Calculated properties

InGaSeTe (Ima2), -3.6% biaxial strain in the (001) plane by PBEsol => average volume per atom 25.6 Å³ per atom
MgZnO2 (P3m1), P3m1 order with 17% unlike pairs by PBEsol => average volume per atom 11.9 Å³ per atom
Mg2SSe (Cm) by r2SCAN => mass per unit volume 2.725 g/cm³, average nearest-neighbor distance ⟨d$_{NN}$⟩ 2.479 angstrom, length of lattice vector a 15.05 angstrom, unit-cell parameter b 4.119 angstrom, lattice constant c 9.729 angstrom, interaxial angle β in the conventional cell 104.6 °
Sn2P (I41/amd), +0.75% biaxial strain in the (001) plane by PBE => average volume per atom 24.8 Å³ per atom
AlB$_3$N$_4$ (Pmm2), at 1.5 GPa by rev-vdW-DF2 => average volume per atom 9.3 Å³ per atom
antifluorite Li$_2$Te, at 2 GPa by B3LYP => calculated minimum direct band gap 4.808 eV
YInN$_2$ (P3m1) by LDA (remark: without LO-TO splitting) => highest Γ-point phonon frequency 535 cm⁻¹
rhombohedral Sb (R$\bar{3}$m), -1.5% uniaxial strain along [1-100] by r2SCAN => elastic strain energy 1.513 meV/atom, tension-positive uniaxial stress -0.960 GPa
LiH (Fm-3m), -2% biaxial strain in the (001) plane by GW (G₀W₀@PBE) => calculated minimum direct band gap 4.710 eV
Na$_4$PtPd (R$\bar{3}$m) by PBEsol => lowest zone-center optical phonon frequency (negative if imaginary) 38.58 cm⁻¹
ScTaMo$_4$ (F$\bar{4}$3m) by PET-OMat-S (machine-learned potential) => Hill-averaged shear modulus G$_H$ 57.82 GPa, Hill Young's modulus E$_H$ 158.0 GPa, elastic stiffness coefficient c$_{11}$ 261.3 GPa, elastic stiffness coefficient c$_{12}$ 164.1 GPa, elastic stiffness coefficient c$_{44}$ 64.94 GPa
Si$_2$CSn (Pmm2) by optB86b-vdW => density of electronic states g(E) within roughly 0.2 eV on either side of the Fermi level 0.260 states/eV per atom, ⟨v$_F$⟩ 8.280 10⁵ m/s
δ-MoN (P6$_3$mc) by PBE => density of electronic states g(E) within roughly 0.4 eV on either side of the Fermi level 0.399 states/eV per atom
Ta$_2$AsP (P$\bar{6}$m2), +3% uniaxial strain along [11-20] by SevenNet-0 (machine-learned potential) (remark: without LO-TO splitting) => highest Γ-point phonon frequency 298 cm⁻¹
AgBiPI (Pm), at 1.5 GPa by PBE => density of electronic states g(E) within roughly 0.2 eV on either side of the Fermi level 0.261 states/eV per atom
HfTaN$_2$ (R3m) by PBEsol => density of electronic states g(E) within roughly 0.2 eV on either side of the Fermi level 0.436 states/eV per atom, ⟨v$_F$⟩ 5.178 10⁵ m/s, orientationally averaged unscreened plasma frequency 5.108 eV, ω$_p$ (basal plane) 4.931 eV, unscreened plasma frequency along c 5.445 eV, orientation-averaged ρλ product 11.29 10⁻¹⁶ Ω m²